Calculations on tetragonal Ba$_{2}$Se$_{4}$Tc (space group I4/mmm, no. 139) (+1.2% (100) biaxial strain) with DFT-PBEsol yield a volume of 27 Å³/atom.
Calculations on cubic S$_{4}$SnSr$_{3}$ (space group Pm-3m, no. 221) with DFT-r2SCAN yield a bulk modulus of 54 GPa.
With HISS, we obtain for orthorhombic CoNi$_{4}$Pt$_{3}$ (space group Imm2, no. 44) (+1% (100) biaxial strain) (remark: doubtful: the cells may be in different spin or electronic states, so their differences needn't come from the stated change) a density of states within about 0.2 eV of the Fermi level of 0.254 states/eV per atom, a spin polarisation near the Fermi level of -33.65 % and a largest spin moment on one atom of 2.403 μB.
Calculations on Cu3AuS2 (space group R32) (+3% uniaxial strain along [0001]) with DFT-PBEsol yield a mean electron mass of 0.56 m_e.